Calculations on Na2HgPb (Cmcm) with r2SCAN yield a bulk modulus of 18 GPa.
Calculations on Fe2YC2 (Fddd) with r2SCAN yield a bulk modulus of 236 GPa.
Calculations on Zn5ZrSc4 (P4/mmm) with r2SCAN yield a bulk modulus of 88 GPa.
Calculations on Am(IO3)3 (P21/c) with r2SCAN yield a bulk modulus of 30 GPa.
Calculations on LiXe3F12As (P21) with r2SCAN+rVV10 yield a bulk modulus of 14 GPa.
With r2SCAN, we obtain for Cu2IrZr3 (Cmmm) a bulk modulus of 142 GPa.
With r2SCAN, we obtain for Sn3AlZr12 (P4/mmm) a bulk modulus of 104 GPa.
Calculations on Sr2PN3 (Cmcm) with r2SCAN yield a bulk modulus of 110 GPa.
With r2SCAN, we obtain for CaPd5As2 (Immm) a bulk modulus of 120 GPa.
Calculations on ZnSrBa (I4mm) with r2SCAN yield a bulk modulus of 16 GPa.
With r2SCAN+rVV10, we obtain for Pb3O2Br2 (Pnma) a bulk modulus of 28 GPa.
Calculations on Hf2Y2N3 (C2/m) with r2SCAN yield a bulk modulus of 166 GPa.